First-principles data

1. beryllium in GaN: VASP (PBE+U) log₁₀ of the hole capture coefficient Cp -4.56 cm³/s, Cn,rad 0.311 10⁻¹³ cm³/s
2. calcium in Al16Ga20N36: HSE06 multiphonon capture (equal parabolas, linear coupling) plus radiative capture log₁₀ of the hole capture coefficient Cp -6.43 cm³/s
3. arsenic in Al22Ga14N36: HSE06 multiphonon capture (equal parabolas, linear coupling) plus radiative capture log₁₀ of the hole capture coefficient Cp -7.81 cm³/s
4. Li–O pair in GaN: HSE06 multiphonon capture (equal parabolas, linear coupling) plus radiative capture log₁₀ of the hole capture coefficient Cp -5.52 cm³/s